{"compound": "orthorhombic WCoRh₇", "space_group": "Fmm2", "method": "HSE06", "atomic volume [A^3/atom]": 13.6}
{"compound": "Nb3TeI7", "space_group": "P3m1", "system": "sheet, 3 layers", "method": "r²SCAN+D3(BJ)", "remark": "doubtful", "electron affinity (EA) [eV]": 4.13}
{"compound": "monoclinic La₂AgGa₂", "space_group": "C2/m", "system": "neutral La monovacancy (VLa) (11-fold site), 30-atom simulation cell", "method": "HSE06", "average DOS within approximately ±0.4 eV of the Fermi level [states/eV per atom]": 0.609}
{"compound": "A15 Nb₃Ir", "system": "Ge-for-Nb substitution (GeNb), substituted fraction x = 1/24", "method": "HSE06", "remark": "doubtful: it includes the strain energy of another functional's geometry", "substitution energy [eV]": 0.42}
{"compound": "tetragonal CaPt₇Bi₂P₂", "space_group": "I4/mmm", "system": "Ni-for-Pt substitution (NiPt) (12-fold site), substituted fraction x = 1/14", "method": "HSEsol", "average DOS within approximately ±0.4 eV of the Fermi level [states/eV per atom]": 0.292}
{"compound": "monoclinic In₃Ga₃SSe₅", "space_group": "Cm", "system": "2D sheet, 2 ML", "method": "rVV10", "electron affinity (EA) [eV]": 4.87}
{"compound": "(101̄0) trigonal Sc₃As₂S surface", "space_group": "P3̄m1", "system": "film 13.1 angstroms in thickness", "method": "PBEsol", "average DOS within approximately ±0.2 eV of the Fermi level [states/eV per atom]": 0.633}
{"compound": "(100) monoclinic In₃AlSb₄ surface", "space_group": "C2/m", "system": "film 21.0 angstroms in thickness", "method": "HSE06", "calculated electronic band gap [eV]": 0.00}
{"compound": "rhombohedral Pt₃AuAs₈", "space_group": "R3̄", "system": "neutral As monovacancy (VAs) (next to 1 As, 1 Au and 2 Pt), 24-atom simulation cell", "method": "PBEsol", "average DOS within approximately ±0.4 eV of the Fermi level [states/eV per atom]": 0.270}
{"compound": "triclinic Bi₂TeSe₃Cl₈", "space_group": "P1", "method": "HSE06+D3", "density [g/cm³]": 3.940, "avg. NN distance rNN [Å]": 2.560, "lattice parameter a [Å]": 7.256, "b-axis length [Å]": 7.321, "cell length c [Å]": 8.766, "mean bond length at the Te site for 2-fold coordination [Å]": 2.489}
{"compound": "rutile SnO₂", "space_group": "P4₂/mnm", "system": "Mo-for-Sn substitution (MoSn), substituted fraction x = 1/8", "method": "LDA+U", "remark": "doubtful: the moment doesn't fit the electron count, so bands are partly filled on this k-mesh", "net magnetic moment of the simulation cell (spin only) [μ_B]": 1.43, "maximum local spin moment [μ_B]": 1.099}
{"compound": "Ta4Pt", "space_group": "I4/m", "system": "Pd substituting for Pt, 1 in 5", "method": "PBEsol", "average DOS within approximately ±0.4 eV of the Fermi level [states/eV per atom]": 0.767}
{"compound": "rhombohedral Fe₄CoAl₂", "space_group": "R3̄m", "method": "PBEsol", "lattice parameter a [Å]": 3.961, "cell length c [Å]": 17.30}
{"compound": "Zr2Ta2WC5", "space_group": "C2/m", "system": "O substituting for C (next to 3 Ta and 3 Zr), 1 in 15", "method": "r²SCAN+D3(BJ)", "substitution energy [eV]": -3.30}
{"compound": "hexagonal Y₃Rh₃In₂", "space_group": "P6₃/mcm", "method": "r2SCAN", "average DOS within approximately ±0.4 eV of the Fermi level [states/eV per atom]": 0.610}
{"compound": "orthorhombic Sc₂InN₃", "space_group": "Pmmm", "system": "Al-for-In substitution (AlIn), substituted fraction x = 1/4", "method": "r2SCAN", "substitution energy [eV]": -2.50}